Computed values

InAl2BAs4 (space group P3m1, #156)
functional: DFT (PBEsol)
E_form: -0.05 eV/atom

La2SbSe (space group P4/mmm, #123)
functional: optPBE-vdW
E_form: -1.67 eV/atom